Computed values

With r²SCAN+rVV10, we obtain for TlPbI3 (Cmcm) a magnetic moment of 0.00 μ_B/atom.

Calculations on AuCr2SbO4 (R-3m, No. 166) with r²SCAN+U+rVV10 yield an average volume per atom of 12.7 A^3/atom.